DFT results

| crystal | case | theory | remark | transition level above valence band of amorphous Hf0.5Zr0.5O2 (+5/+4) [eV] |
|---|---|---|---|---|
| V_O–N complex near the a-Hf0.5Zr0.5O2/a-SiO2 interface | depth in a-Hf0.5Zr0.5O2 = 1.2 Å, relative to interface 1 | HISS | one site in one model; the passivant doesn't stay bonded at the defect; the defect moves or rebonds away from this site; includes a wider rearrangement of the stack; an unsure charge correction; the same calculation in HSE06 missed its lab check | 1.96 |